* gaseous MoClBr3, name: tribromochloromolybdenum: ωB97M-V//ωB97X-D3(BJ) Mo 4d contribution to the orbital occupied by the extra electron at the optimized anion geometry 62 %, Br 4p contribution to the orbital occupied by the extra electron at the optimized anion geometry 30 %, Cl 3p contribution to the orbital occupied by the extra electron at the optimized anion geometry 4 %, root-mean-square radius of the excess electron's orbital at the optimized anion geometry 1.9 Å
* gaseous MoCl2(PMe3)2, name: dichlorobis(trimethylphosphine)molybdenum: ωB97M-V//ωB97X-D3(BJ) (remark: a ground state's spin is unsure) Mo 4d contribution to the orbital occupied by the extra electron at the optimized anion geometry 67 %, Cl 3p contribution to the orbital occupied by the extra electron at the optimized anion geometry 10 %, P 3p contribution to the orbital occupied by the extra electron at the optimized anion geometry 6 %, C 2p contribution to the orbital occupied by the extra electron at the optimized anion geometry 5 %, proportion of the additional electron's orbital in the relaxed negative ion not described by the free atoms' occupied shells 6 %, root-mean-square radius of the excess electron's orbital at the optimized anion geometry 1.9 Å
* gaseous MoCl4Br, name: bromotetrachloromolybdenum: ωB97M-V//ωB97X-D3(BJ) Mo 4d contribution to the orbital occupied by the extra electron at the optimized anion geometry 63 %, Cl 3p contribution to the orbital occupied by the extra electron at the optimized anion geometry 22 %, Br 4p contribution to the orbital occupied by the extra electron at the optimized anion geometry 12 %, root-mean-square radius of the excess electron's orbital at the optimized anion geometry 1.8 Å
* gaseous MoH(CO)5, name: pentacarbonylhydridomolybdenum: ωB97M-V//ωB97X-D3(BJ) Mo 4d contribution to the orbital occupied by the extra electron at the optimized anion geometry 63 %, O 2p contribution to the orbital occupied by the extra electron at the optimized anion geometry 19 %, C 2p contribution to the orbital occupied by the extra electron at the optimized anion geometry 16 %, root-mean-square radius of the excess electron's orbital at the optimized anion geometry 1.9 Å